Computed values

We ran r²SCAN+rVV10 on SrKSb (No. 194) and found that its net spin moment is 0.00 Bohr magnetons per atom. We ran r²SCAN+rVV10 on the (101) surface of ottemannite Sn2S3 (Pnma) and found that its surface energy is 0.29 J m⁻².